Task: estimate the DD-r²SCANH with spin-orbit coupling result for cesium tellurate (Cs2TeO4) [P4122].
Answer: DD-r²SCANH direct–fundamental gap difference E_g,dir − E_g 0.03 eV

Q: What does DD-r²SCANH with spin-orbit coupling give for PbBi12O20 sillenite?
A: The DD-r²SCANH direct–fundamental gap difference E_g,dir − E_g is 0.00 eV.

Q: What does DD-r²SCANH with spin-orbit coupling give for YCuS2 [P21/c]?
A: The DD-r²SCANH direct–fundamental gap difference E_g,dir − E_g is 0.00 eV.

Task: estimate the DD-r²SCANH with spin-orbit coupling result for SrSiO2(OH)2 [Fdd2].
Answer: DD-r²SCANH direct–fundamental gap difference E_g,dir − E_g 0.00 eV

Task: estimate the DD-r²SCANH with spin-orbit coupling result for cesium hexachlorocerate(IV) (Cs2CeCl6) [P-3m1].
Answer: DD-r²SCANH direct–fundamental gap difference E_g,dir − E_g 0.04 eV

Q: What does DD-r²SCANH with spin-orbit coupling give for HfSnS3 [Pnma]?
A: The DD-r²SCANH direct–fundamental gap difference E_g,dir − E_g is 0.00 eV.

Task: estimate the DD-r²SCANH with spin-orbit coupling result for Li3YN2 [P-3m1].
Answer: DD-r²SCANH direct–fundamental gap difference E_g,dir − E_g 0.47 eV

Task: estimate the DD-r²SCANH with spin-orbit coupling result for Li2GeTeO6 [R3].
Answer: DD-r²SCANH direct–fundamental gap difference E_g,dir − E_g 0.20 eV

Task: estimate the DD-r²SCANH with spin-orbit coupling result for 3R-copper aluminum oxide.
Answer: DD-r²SCANH direct–fundamental gap difference E_g,dir − E_g 0.49 eV

Q: What does DD-r²SCANH with spin-orbit coupling give for matlockite (lead chlorofluoride)?
A: The DD-r²SCANH direct–fundamental gap difference E_g,dir − E_g is 0.06 eV.

Task: estimate the DD-r²SCANH with spin-orbit coupling result for Y3GaO6 [Cmc21].
Answer: DD-r²SCANH direct–fundamental gap difference E_g,dir − E_g 0.12 eV

Q: What does DD-r²SCANH with spin-orbit coupling give for RbSn2F5 [Imm2]?
A: The DD-r²SCANH direct–fundamental gap difference E_g,dir − E_g is 0.00 eV.

Q: What does DD-r²SCANH with spin-orbit coupling give for RbTlO(CO3) [Pm]?
A: The DD-r²SCANH direct–fundamental gap difference E_g,dir − E_g is 0.62 eV.

Task: estimate the DD-r²SCANH with spin-orbit coupling result for Rb2Pb2O3 [I213].
Answer: DD-r²SCANH direct–fundamental gap difference E_g,dir − E_g 0.01 eV

Task: estimate the DD-r²SCANH with spin-orbit coupling result for BaPbS2 [Pm].
Answer: DD-r²SCANH direct–fundamental gap difference E_g,dir − E_g 0.01 eV

Task: estimate the DD-r²SCANH with spin-orbit coupling result for aluminum tantalate (AlTaO4) [Cmmm].
Answer: DD-r²SCANH direct–fundamental gap difference E_g,dir − E_g 0.00 eV

Q: What does DD-r²SCANH with spin-orbit coupling give for Cd2P3Cl [C2/c]?
A: The DD-r²SCANH direct–fundamental gap difference E_g,dir − E_g is 0.42 eV.

Q: What does DD-r²SCANH with spin-orbit coupling give for calcium stannate (CaSnO3) [R3c]?
A: The DD-r²SCANH direct–fundamental gap difference E_g,dir − E_g is 0.16 eV.

Task: estimate the DD-r²SCANH with spin-orbit coupling result for BiTiSbO6 [P312].
Answer: DD-r²SCANH direct–fundamental gap difference E_g,dir − E_g 0.00 eV

Task: estimate the DD-r²SCANH with spin-orbit coupling result for rubidium metaborate (RbBO2) [R-3c].
Answer: DD-r²SCANH direct–fundamental gap difference E_g,dir − E_g 0.00 eV

Q: What does DD-r²SCANH with spin-orbit coupling give for Mg2ZnAsN [P4/mmm]?
A: The DD-r²SCANH direct–fundamental gap difference E_g,dir − E_g is 0.15 eV.

Task: estimate the DD-r²SCANH with spin-orbit coupling result for Hg3Te2Cl2 [I213].
Answer: DD-r²SCANH direct–fundamental gap difference E_g,dir − E_g 0.01 eV

Task: estimate the DD-r²SCANH with spin-orbit coupling result for PbHfO3 [R3c].
Answer: DD-r²SCANH direct–fundamental gap difference E_g,dir − E_g 0.00 eV

Task: estimate the DD-r²SCANH with spin-orbit coupling result for CuCdGaS3 [Cm].
Answer: DD-r²SCANH direct–fundamental gap difference E_g,dir − E_g 0.00 eV